Calculated properties

PBEsol gives Si randomly substituted for V in VSi2 (#180) (defect-to-lattice-site ratio 12.2:100, corresponding to 37% of the vanadium positions) (remark: the lattice partly rebuilt itself on relaxing; not fully relaxed) a typical V–V NN distance of 3.11 Å, a typical dNN(V→Si) of 2.47 Å and a typical Si–Si NN distance of 2.45 Å.